First-principles data

3C-SiC, vacancy–P complex (V_C–P_Si), 3C polytype, charge +2, spin 1/2, about C3v symmetry, nucleus: Si with 4 C at 1.88 to 1.91 Å, 6.27 Å from the atom with the most spin, mean of 3 alike by HSE06 → net spin on the atom (in its Voronoi cell) 0.005 electrons, net p spin on the atom (in its PAW sphere) 0.002 electrons, net d spin on the atom (in its PAW sphere) 0.001 electrons
bare β-Si3N4(0001), reaction Ti(NMe2)3* → Ti(NMe2)2* + NMe2* (further dissociation; following Ti(NMe2)4 → Ti(NMe2)3* + NMe2*; the grafted Ti is bonded to three N of the surface), simulation cell of area 1.50 nm² by RPBE//r2SCAN+rVV10 (remark: not checked against measurements; the initial surface has a lower form) → reaction energy -0.90 eV
a-In-Ga-O (cation ratio In:Ga = 2:1), In atom (bonded to 6 O at 2.12 to 2.65 Å), defect-free quenched configuration #8 by r2SCAN with semicore states (remark: such values missed their lab check, which had only other elements; a learned potential made the glass) → quadrupole coupling C_Q of ¹¹⁵In -285 MHz
a-Si:H (10% H, H12Si108 cell), reaction Si-H + NH3 → Si-NH2 + H2 of one molecule with one Si-H bond, one 1.51 Å Si–H bond chosen for a low-energy product, attacked Si bonded to 1 H and 3 Si, leaving H bonded to 1 Si by r2SCAN on r2SCAN+rVV10 geometries (remark: barely checked against measurements; a learned potential made the glass; some cells of the glass have a lower form; probably about 0.2 eV too low, to judge by coupled cluster on molecules; the highest of 2 saddles) → transition-state energy (relative to the free gas and the empty glass) 1.04 eV
Ti impurity at the fcc Ir Σ9 (221)[1-10] symmetric tilt GB, replacing Ir, 2.25 solute atoms per nm² by PBEsol with spin–orbit coupling + Landauer transport (remark: the same calculation in r2SCAN missed its lab check on pure metals' clean boundaries; may not be converged) → specific resistance added to the clean boundary's 0.146 fΩ m², specific resistance 0.817 fΩ m², mean electron reflection probability 60.5 %, Landauer conductance per area 0.7397 ×10¹⁵ S/m²
surface obtained from hydroxylated MgO(111) (13.1 bridging OH per nm²) by 9.8 OH-to-F substitutions per nm², reaction OH(surface) + HF(g) → F(surface) + H2O(g), cell area 0.92 nm² by (RPA+rSE)@PBEsol//r2SCAN+rVV10 (remark: not checked against measurements) → mean reaction energy (from zero up to this coverage) -0.77 eV
C-type Sc2O3, substitutional Mg impurity at the Sc site (Mg_Sc), Sc site with 6 O ligands, mean bond length 2.12 Å, net spin moment 1 μB when the charge is 0 and 0 μB when it is -1, metastable geometry at charge -1 by DD-r2SCAN + one-dimensional multiphonon theory with HSE06 coupling (remark: the same atoms are lower as another defect; from an extrapolated curve; near or past the s-wave limit, so it only shows fast capture; such values missed their lab check badly, and real capture can be far faster) → direct multiphonon capture cross-section at 300 K (hole capture at charge -1) 2.5e-13 cm²
Mo–O bond cleavage in MoO2(OH)-OMoO2OH (a cluster model of MoO3) by H3PO4 in aqueous solution, +1 explicit H₂O, etchant 1 mol/L, metal coordinates the incoming group first by ωB97M-V/C-PCM//B3LYP-D4 (remark: this method missed its lab check; the change with temperature is unreliable; the metal has fewer neighbors than in many solids, so may react far more easily than its film; the metal may hold too few waters; ωB97M-V's barriers on metals are below measured ones; forms with a further bridge, which can be much lower, were left out) → log10 of the Eyring rate per bond in s⁻¹ (80 °C, 1 mol/L of etchant) 5.7, log10 of the Eyring rate per bond in s⁻¹ (160 °C, 1 mol/L of etchant) 7.2
bare Ni(111), ordered monolayer of the carboxylic acid C7H5F9O2 (R-COOH → RCOO* + ½ H2, R = 1H,1H,2H,2H-perfluorohexyl), 2.75 molecules per nm², 1 per cell by r2SCAN+rVV10 on rev-vdW-DF2 geometries (remark: not checked against measurements) → reaction energy per molecule (from the uncoated surface and the gas, negative if favourable) -1.58 eV, work function of the uncoated surface 5.02 eV
an O vacancy near the interface of orthorhombic Hf0.5Zr0.5O2(100) on amorphous SiO2, 0.6 Å into the amorphous SiO2 from interface 1 by r2SCAN (remark: one site in one model; shallow levels aren't counted; includes a wider rearrangement of the stack) → stable charge with the Fermi level at the VBM of orthorhombic Hf0.5Zr0.5O2 2 e
Al3Y (P63/mmc), random distribution of Y on the Al sublattice, 6.2 defects per 100 lattice sites, i.e. 8% of the Al sublattice by r2SCAN on PBEsol geometries → rough share of the projected density of states at the Fermi level (on Y) 77 %, rough share of the projected density of states at the Fermi level (on Al) 23 %
Bi at the coincidence interface of Mo(110) with bcc Ta(110), one solute atom per 0.63 nm², matched at 9:8 surface cells, rotated by 19.5°, Ta strained by 1.1% and 1.1% by RPBE (remark: not checked against measurements; an idealized interface, with no sites tried inside the Ta; an atom of the conductor has entered the other material) → segregation energy from a substitutional site in bulk Mo (negative if bound) (most stable site) -0.19 eV